crystal; symmetry; method; result
Cs2GeI4; Fmm2; HSE06 with spin-orbit coupling; "difference between the direct and fundamental band gaps (HSE06+SOC) 0.00 eV; HSE06 energy gap without minus with spin-orbit interaction 0.13 eV"
ScHIBr; Cmc21; HSE06+D3; magnetic moment 0.0 Bohr magnetons per atom
BiAcO2Te; I4mm; HSE06 hybrid DFT; calculated lowest direct bandgap 1.62 eV
LiMgIn; Pnma; r2SCAN meta-GGA; "minimum plasma frequency over all directions 2.64 eV; maximum plasma frequency over all directions 4.70 eV; root-mean-square Fermi speed ⟨v_F²⟩^(1/2) 8.14 10⁵ m/s; resistivity–MFP product 25.2 10⁻¹⁶ Ω m²; ρ0λ along the optimal transport axis 19.2 10⁻¹⁶ Ω m²; product of bulk resistivity and mean free path along the least favourable axis 53.0 10⁻¹⁶ Ω m²"
SrPt3Al2; P6/mmm; DFT (PBEsol); ρ(300 K) 11 μΩ-cm
Al2ZnGeN4; Cmc21; r²SCAN+rVV10; ΔEf -1.0 eV per atom
Pr4O4Se3; Amm2; r2SCAN meta-GGA; static k value 21
orthorhombic TlF; Pbcm; r2SCAN meta-GGA; calculated lowest direct bandgap 3.58 eV